crystal	symmetry	case	method	remark	result
reaction Hf(CH3)2Cp2* + H* → Hf(CH3)Cp2* + CH4* on Hf/N-terminated HfN(100)	-	-	RPBE//rev-vdW-DF2	this method puts whole depositions too far uphill; an adsorbed state has a lower form, perhaps behind a barrier	reaction energy with each species adsorbed separately 0.40 eV
IrSi	Pnma	Cd migration by the vacancy mechanism, on Si's site, paired with a vacancy of Si, axes b < a < c, rich limits set by the pure elements or spontaneous vacancies, ignoring other compounds	r²SCAN	this method missed its lab check; an upper bound; diffusion in real samples may be far faster	Ir-rich activation energy for diffusion via equilibrium vacancies 2.99 eV; Si-rich activation energy for diffusion via equilibrium vacancies 4.45 eV
silicon	Fd-3m, cubic	palladium on the silicon site at the undissociated screw dislocation, Burgers vector 1/2⟨110⟩, line along ⟨110⟩, core structure: glide set, reconstructed with a double period, one defect per 15.4 Å of line	r²SCAN	this method missed its lab check	defect–dislocation binding energy at E_F = E_V + 0.21 eV, positive for attraction 1.68 eV; defect–dislocation binding energy at E_F = E_V + 0.57 eV, positive for attraction 1.71 eV
α-cristobalite SiO2(101) surface with 4.9 single silanols/nm²	-	etch step (*O)2SiF2 + HCl(g) + NH3(g) → (*O)SiClF2 + *OH + NH3(g) (HCl breaking the Si-O back bond, with NH3 as the proton's relay; once the site has reacted with 1 HF), 1.63 nm² cell	HSE06-D3(BJ)//r2SCAN+rVV10 with a CCSD(T) cluster correction	not checked against measurements; a better way to the gas may need less	energy required to desorb the volatile reaction product 0.66 eV
Zn at the Σ3 (112)[1-10] symmetric tilt grain boundary in fcc Ir	-	substituting for Ir, 5.52 solute atoms per nm²	r²SCAN	-	closest Zn-Ir approach 2.65 Å; nearest-neighbour Zn–Zn spacing (minimum) 2.72 Å; Q_Bader of solute Zn 0.62 e; dilation normal to the GB plane relative to the clean GB -0.06 Å
gas-phase formation of Nb(CH3O)(CH3)3Cl and HCl from Nb(CH3)3Cl2 and CH3OH by protonolysis	-	-	ωB97X-D3(BJ)	-	reaction entropy change ΔS at 298 K and a pressure of 1 bar -7.1 J/(mol K); reaction zero-point energy change ΔE_ZPE -9.8 kJ mol⁻¹
amorphous In-Ga-Zn oxide (In:Ga:Zn = 1:2:1)	-	In atom (bonded to 5 O; to 6 O without the defect; 2.31 Å from the defect) at an O vacancy holding one H (charge -1; as H on metal; the missing O was bonded to 2 In and 1 Ga; nearest metals Zn at 1.6 Å, Ga at 1.7 Å, In at 2.3 Å, In at 2.5 Å and In at 3.7 Å)	LAK on r2SCAN geometries	such values missed their lab check, which had only other elements; a learned potential made the glass; metals trap two of the electrons, and in HSE06 such forms are almost never as stable as charge +1; the sign means little, as η is near 1	¹¹⁵In NQCC (C_Q) 56 MHz
TaN(001)/a-HfO2/TaN(001) (+4.8 O/nm²)	-	Hf atom (bonded to 1 H at 2.00 Å and 5 O at 2.01 to 2.27 Å; bonded to the added H; 3.4 Å into the amorphous HfO2 from the electrode's outer plane) at interstitial H (1.8 Å into the amorphous HfO2 from the electrode's outer plane) in a stack	PBEsol ΔSCF on r2SCAN geometries	atoms' shifts narrowly missed their lab check; one small model of the interface; the stack has a lower, rebuilt form; a final state screened by an electron from the metal, up to 1 eV under the poorly screened one; the oxide's binding energies are probably too high	Hf 4f chemical shift with respect to HfF4 vapour (solid's binding energy from the Fermi level, vapour's from the vacuum level) -8.15 eV
aqueous cleavage of the Si-O bond of Si(OH)2F-OH by HF2⁻ with NH4⁺	-	3 further explicit waters, etchant at 1 mol/L, its parts already together, associative path	DLPNO-CCSD(T)/CBS//B3LYP-D4 plus ωB97M-V/SMD solvation	this method missed its lab check	relative Gibbs energy of the pre-reactive complex (25 °C, separated reactants as zero) 6.0 kJ mol⁻¹; Gibbs free energy difference ΔG at 25 °C of transition state 1 (Si-F formation accompanied by H transfer) with respect to the sum of the isolated reactants 34.8 kJ mol⁻¹; free energy of intermediate 1 (adduct) at 25 °C with respect to the separated reactants 9.1 kJ mol⁻¹; Gibbs energy ΔG of the 2nd intermediate (addition complex) relative to the infinitely separated reactants at 25 °C 22.1 kJ mol⁻¹; G(TS3, Si-O breaking) − ΣG(isolated reactants) at 25 °C 28.6 kJ mol⁻¹; Gibbs free energy of the product complex relative to the separated reactants at 25 °C -18.1 kJ mol⁻¹
an intermediate of the gas-phase ligand exchange Co(CH2CHCH2)(CO)3 + SiCl4 → CoCl(CO)3 + SiCl3CH2CHCH2	-	singlet, whose only reacting bonds are the old Co-C and the new Co-Cl	r2SCAN-D4//ωB97X-D3(BJ)	not checked against measurements	relative enthalpy at 298 K (vs. separated reactants) 143.7 kJ mol⁻¹
antipolar orthorhombic (Pbca) ZrO2 with Al on 12.5% of the cation sites and compensating vacancies on 3.12% of the O sites	-	clamped to the polar phase's (111) plane at +2% biaxial strain, in its own lowest orientation, one quasi-random Zr28Al4O62 cell	r2SCAN+rVV10	the antipolar phase is strongly distorted	cell volume normalised by the number of cation sites 33.52 Å3; mean of the two in-plane normal stresses (positive in tension) 3.1 GPa
monoclinic HfO2	P21/c	C on O's site next to a vacancy of O, on the O site with 3 Hf neighbours at a mean 2.08 Å and the O site with 3 Hf neighbours at a mean 2.08 Å, net spin 1 μB at charge +3 and 0 μB at charge +2, in a metastable form at charge +2	HISS	it has rearranged away from the named sites; one charge is never the lowest (negative U); such values missed their lab check	FWHM at 0 K of the luminescence from electron capture by a centre of charge +3 0.46 eV
N transport along the coincidence interface of Mo(110) with β-Si3N4(0001)	-	matched at 15:2 surface cells, rotated by 19.5°, Si3N4 strained by 3.6% and 1.5%	r²SCAN	this method missed its lab check; an idealized interface	interstitial N migration energy along [-111] 2.66 eV; interstitial N migration energy along [1-12] 2.33 eV
reaction Si3H8* → SiH3SiH2* + SiH3* on Si-terminated PtSi(011) (axes b < a < c) precovered with 5.1 F per nm²	-	1.58 nm² cell	r2SCAN+rVV10//rev-vdW-DF2	the same calculation in rev-vdW-DF2 missed its lab check on clean surfaces' barriers; the barrier may be too high, as the path starts above the reactants' lowest state; the surface itself rearranges; the layer rearranges into a higher form than its reference, and a lower one may exist; the clean surface was searched harder than the layer	E_TS(covered) − E_TS(clean), both relative to the gas phase 3.15 eV
a-InGaZnO (In:Ga:Zn = 5:1:6)	-	In atom (neighbours O at 2.06, 2.07, 2.11, 2.16 and 2.33 Å; nearest metal In at 3.02 Å; 4.61 Å from the defect) at an O vacancy holding one H (charge 0; as H on metal; the missing O was bonded to 1 In, 1 Ga and 1 Zn; nearest metals Zn at 1.7 Å, Ga at 1.8 Å, In at 2.3 Å, Zn at 3.4 Å and Zn at 3.5 Å)	LAK on r2SCAN geometries	a learned potential made the glass; it may ionize in a larger cell; this form is never the stable one in HSE06	atomic s spin population ρ_s in the PAW sphere 0.002 electrons; l = 1 projected spin population in the atom's PAW augmentation sphere -0.001 electrons; d-orbital spin population in the atom's PAW sphere 0.000 electrons
ZnF2(110) with one added ZnF2 unit	-	reaction Zn* + 2 F* + 2 PMe3(g) → ZnF2(PMe3)2(g) at the added Zn atom (originally bonded to 5 F), 1.65 nm² cell	ωB97M-V//r2SCAN+rVV10	not checked against measurements	overall reaction energy per removed atom 0.57 eV